{"formula": "gas-phase DEA reaction FeH2(CO)4 + e⁻ → FeH(CO)4⁻ + H", "xc": "B2GP-PLYP-D3(BJ)//ωB97X-D3(BJ)", "remark": "not checked against measurements; the double hybrid and the other functionals disagree", "reaction threshold energy from thermochemistry at 0 K [eV]": -1.38}
{"formula": "sinoite (Si2N2O)", "case": "N–vacancy complex (N_O–V_O), charge 0, spin 1/2, about Cs symmetry, nucleus: N with 2 Si at 1.69 Å, part of the defect and with the most spin", "xc": "r2SCAN on HSE06 geometries", "remark": "in a test radical the isotropic part was over 25% off the all-electron value", "a_iso(¹⁴N) [MHz]": 49.0, "b(¹⁴N) in A∥ = a + 2b [MHz]": 36.8}